First-principles data

1. LiYSSe [R3m]: PBEsol θD from the mean sound velocity 321.3 K
2. Li2Ba2PAs [P-6m2]: LDA θD from the mean sound velocity 303.3 K
3. BeCuAgSnTe4 [I-4]: MACE-MPA-0 (machine-learned potential) θD from the mean sound velocity 188.9 K
4. In3Ga2PAs4 [Imm2]: PBEsol θD from the mean sound velocity 278.1 K
5. CaS2 [Immm]: LC-ωPBE θD from the mean sound velocity 282.7 K
6. AgAlTe2 [Pmn21]: PBEsol θD from the mean sound velocity 181.8 K
7. RhAl3 [Cmcm]: PBEsol θD from the mean sound velocity 457.9 K
8. NaAlSe2 [R3m]: PBEsol θD from the mean sound velocity 304.3 K
9. In5As3S2O [Pmm2]: PBEsol θD from the mean sound velocity 195.6 K
10. Cu2MgSiO4 [C2/m]: PBE0 θD from the mean sound velocity 590.6 K
11. Al4ZrSiO10 [Amm2]: MACE-MPA-0+D3(BJ) (machine-learned potential) θD from the mean sound velocity 691.9 K
12. La3In2 [Immm]: HSE06 θD from the mean sound velocity 194.1 K